Calculated properties

At the r²SCAN level, a (101) slab of Sc-Zn compound Sc3Zn5 in I4/mmm (top layer half a layer of Sc, then Zn and Sc) shows a work function of 3.31 eV. At the r²SCAN level, a (100) slab of Y-Ni-Al compound YNiAl2 in Cmcm (top layer YNiAl2, then YNiAl2) shows a work function of 4.19 eV. At the r²SCAN level, a (10-10) slab of Pt-Zr-Al compound Pt2ZrAl in P6_3/mmc (top layer Pt2Zr, then Pt2Zr) shows a work function of 4.07 eV. At the r²SCAN level, a (011) slab of Sc-Mg-Au compound ScMg3Au2 in Pmc2_1 (top layer half a layer of Mg, then Au and Mg) shows a work function of 3.47 eV. According to r²SCAN, a (10-10) slab of Y-Pd-Sn compound YPdSn in P-62m (top layer half a layer of YPdSn, then Sn) has a work function of 3.97 eV. According to r²SCAN, the (001) surface of SrNi2Sn2 in P4/nmm (ending in Sr over Sn) has a work function of 2.11 eV. At the r²SCAN level, a (010) slab of low-temperature covellite (copper(II) sulfide) (top layer Cu, then S, 2 Cu and 4 S) shows a work function of 5.09 eV. According to r²SCAN, a (100) slab of Mn-Au compound MnAu in P4/mmm (top layer half a layer of Au, then Mn) has a work function of 4.42 eV. According to r²SCAN, a (10-11) slab of Zr-Ag-Al compound ZrAgAl in P-6m2 (top layer Al, then Zr) has a work function of 4.15 eV. According to r²SCAN, the (100) surface of TiCu3 in Pmmn (ending in TiCu3 over TiCu3) has a work function of 4.64 eV. At the r²SCAN level, a (010) slab of La-Ir-In compound LaIrIn4 in Cmcm (top layer 2 In, then In) shows a work function of 3.93 eV. According to r²SCAN, a (100) slab of zirconium titanium nitride Zr3TiN4 in Pm-3m (top layer Zr2N2, then ZrTiN2) has a work function of 2.02 eV. According to r²SCAN, the (101) surface of Ti3Ni4Sb4 in I-42m (ending in Ni over TiSb and Ni) has a work function of 4.17 eV. According to r²SCAN, a (001) slab of strontium zinc aluminum germanide SrZn2AlGe in Imm2 (top layer half a layer of Sr, then Zn) has a work function of 2.28 eV. At the r²SCAN level, a (0001) slab of La-Ni-Ir-Zn compound La3NiIr2Zn3 in P-62m (top layer Ir2Zn3, then La3Ni) shows a work function of 4.30 eV. At the r²SCAN+rVV10 level, the (100) surface of La4Bi3 in I-43d (ending in half a plane of Bi over 2 La) shows a work function of 3.17 eV. At the r²SCAN level, the (111) surface of rock-salt YSe in Fm-3m (ending in Se over Y) shows a work function of 4.94 eV. According to r²SCAN, the AgNi(SO4)2(010) surface in P-1 (top layer O (out of SO), then S (out of SO) and O) has a work function of 8.50 eV. According to r²SCAN, a (101) slab of Ca-Mn-Al compound CaMn4Al8 in I4/mmm (top layer Al, then CaMn2Al2) has a work function of 3.99 eV. At the r²SCAN level, a (001) slab of chromium rhodium telluride CrRh2Te4 in C2/m (top layer Te, then Cr) shows a work function of 5.06 eV. At the r²SCAN level, the Y8SiAs4S3(0001) surface in R-3m (top layer 4 Y, then 4 As) shows a work function of 3.81 eV. At the r²SCAN level, the (110) surface of Cr3GaC in Pm-3m (ending in CrGaC over 2 Cr) shows a work function of 4.63 eV. According to r²SCAN, a (111) slab of lanthanum rhodium silicide LaRhSi in P2_13 (top layer half a layer of La, then Rh) has a work function of 3.76 eV. At the r²SCAN level, a (111) slab of barium platinum silicide BaPtSi in P2_13 (top layer Ba, then Si) shows a work function of 3.02 eV.